Computed values

Ta3O(01-15) surface (space group #167) by r2SCAN => γ_surf 2.06 J m-2
Sc2Au4ZnAl(112) surface (space group #123) by r2SCAN => γ_surf 1.16 J m-2